Simulation summary

Co8FeAg [P2/m], 1 + 1 superlattice
functional: MACE-MPA-0 (machine-learned potential)
Voigt–Reuss–Hill shear modulus: 76.87 GPa
Hill-averaged Young's modulus: 200.6 GPa
Poisson's ratio (Voigt–Reuss–Hill average): 0.305
longitudinal wave velocity of the polycrystalline aggregate: 5.534 km s⁻¹
polycrystalline shear wave velocity: 2.931 km s⁻¹
θ_D from the mean sound velocity: 428.6 K